Simulation summary

[r2SCAN+rVV10] pseudomorphic Ti on Ru(0001) (remark: this method missed its lab check on wetting): wetting energy per atom for monolayer 1 (relative to unstrained bulk metal, negative if wetting is favorable) = -0.32 eV, film growth energy per atom for monolayer 2, referenced to the relaxed bulk metal = 0.13 eV, film growth energy per atom for monolayer 3, referenced to the relaxed bulk metal = 0.21 eV, γ(1 ML/substrate) − γ(bare substrate), with μ_metal = E_bulk = -0.82 J/m^2, cohesive energy per atom of the first monolayer on the substrate, including film–substrate bonding, vs. free atoms (positive = bound) = 5.20 eV, energy cost per atom of placing the first monolayer in the second layer, with the substrate's top layer above it = -0.40 eV
[rev-vdW-DF2] Ta lattice-matched in-plane to an Hf(0001) substrate (remark: the same calculation in r2SCAN+rVV10 missed its lab check on wetting): wetting energy per atom for monolayer 1 (relative to unstrained bulk metal, negative if wetting is favorable) = 0.85 eV, film growth energy per atom for monolayer 2, referenced to the relaxed bulk metal = 0.11 eV, film growth energy per atom for monolayer 3, referenced to the relaxed bulk metal = 0.27 eV, γ(1 ML/substrate) − γ(bare substrate), with μ_metal = E_bulk = 1.55 J/m^2, cohesive energy per atom of the first monolayer on the substrate, including film–substrate bonding, vs. free atoms (positive = bound) = 7.41 eV, energy cost per atom of placing the first monolayer in the second layer, with the substrate's top layer above it = -0.33 eV